Within r2SCAN ΔSCF on HSE06 geometries, an O atom (bonded to 3 Hf at 1.94 to 2.21 Å; 3.2 Å from the defect's centre; 1.9 Å into the amorphous HfO2 from the interface) at an O vacancy with 2 N in place of 2 O beside it (charge +2; 0.8 Å into the amorphous InGaZn4O7 from the interface) in a stack of amorphous HfO2 on amorphous InGaZn4O7 (remark: atoms' shifts narrowly missed their lab check; one small model of the interface; includes a wider rearrangement of the stack; atoms move off their sites; includes this model's interface dipole) is found to have a core-level shift (CLS) of O 1s from its mean binding energy inside the pristine (defect-free) amorphous InGaZn$_{4}$O$_{7}$ of 0.16 eV. Within DFT (r2SCAN), polar orthorhombic Hf$_{0.5}$Zr$_{0.5}$O$_{2}$ whose cation sites are 12.5% Gd and 6.25% Ge, with 3.12% of the O sites vacant to compensate (no applied stress, one SQS realization with cell contents Hf$_{13}$Zr$_{13}$Gd$_{4}$Ge$_{2}$O$_{62}$) (remark: not checked against measurements) is found to have a bulk modulus (Voigt–Reuss–Hill average) of 192 GPa and a shear modulus (Voigt–Reuss–Hill average) of 81 GPa.